Calculations on the S_Sn (q = 0) defect (site 2 of 2) in trigonal Ta2Sn2S7Se (space group P3m1) (48-atom supercell, referenced to the pure elements) with r2SCAN (remark: doubtful: it includes the strain energy of another functional's geometry) yield an E_form of 3.06 eV.